Calculated properties

Formula	System	Functional	Remark	Surface energy σ (mean of both faces, relative to the crystal and free HF at 0 K) [J/m2]	Energy with respect to the bulk monoclinic (P21/c) phase and isolated HF at 0 K [meV per cation]	E(parent bulk) − E(monoclinic P21/c bulk) [meV per cation]	ΔE per surface charge pair added by HF uptake, vs. the bare slab (negative if favorable) [eV]
free-standing (111) slab of polar orthorhombic (Pca21) HfO2 with 5 cation layers	c as polar axis, positive polar surface decorated with F⁻ and negative one with H⁺, areal density 1 per 45 Å² each	PBEsol on r²SCAN+rVV10 geometries	not checked against measurements	0.92	317.9	60.0	-2.815